DFT results

Compound, Space group, System, Theory, Result
Al2B5N6P, "R3m, no. 160", -1.5% biaxial strain in the (0001) plane, HSE, volume 7.7 Å³ per atom
AlGaZn, "F-43m, no. 216", -, HSE, elastic constant C44 27.81 GPa; Poisson's ratio (Hill average) 0.363; longitudinal speed of sound in a polycrystal 4.242 km/s; transverse speed of sound in a polycrystal 1.966 km/s; elastic Debye temperature 251.0 K